Simulation summary

Formula, Case, Method, Remark, Result
nanosheet of InSe with 3 quadruple layers arranged as AbbA BccB CaaC, "notation starts at the bottom, capitals mark anions, subject to a perpendicular field D/ε0, positive when directed upward, structure kept fixed", HSE06 on r²SCAN+rVV10 geometries, not checked against measurements, theoretical E_g (E_ext = -2 V/nm) 1.481 eV; theoretical E_g (E_ext = 0 V/nm) 1.632 eV; theoretical E_g (E_ext = 2 V/nm) 1.501 eV
R-type (parallel) bilayer GaSe with the stacking sequence AbbA BccB, "notation starts at the bottom, capitals mark anions, subject to a perpendicular field D/ε0, positive when directed upward, structure kept fixed", r²SCAN+rVV10, not checked against measurements, theoretical E_g (E_ext = -2 V/nm) 1.982 eV; theoretical E_g (E_ext = -1 V/nm) 2.031 eV; theoretical E_g (E_ext = -0.4 V/nm) 2.046 eV; theoretical E_g (E_ext = 0 V/nm) 2.048 eV; theoretical E_g (E_ext = 0.4 V/nm) 2.044 eV; theoretical E_g (E_ext = 1 V/nm) 2.027 eV
a 4-layer stack of WSe2 in AbA BcB CaC AbA stacking, "sites lettered from the bottom, anions in capitals, in an applied vertical field D/ε0, positive upward, atoms held fixed", HSE06 on r²SCAN+rVV10 geometries, not checked against measurements, theoretical E_g (E_ext = -2 V/nm) 1.453 eV; theoretical E_g (E_ext = 0 V/nm) 1.679 eV; theoretical E_g (E_ext = 2 V/nm) 1.234 eV
CuInP2S6-type monolayer of CuInP2Se6 in its polar form, "the polar form is taken with its dipole pointing up, in an applied vertical field D/ε0, positive upward, atoms held fixed", HSE06 on r²SCAN+rVV10 geometries, not checked against measurements, theoretical E_g (E_ext = -2 V/nm) 2.051 eV; theoretical E_g (E_ext = 0 V/nm) 2.050 eV; theoretical E_g (E_ext = 2 V/nm) 2.041 eV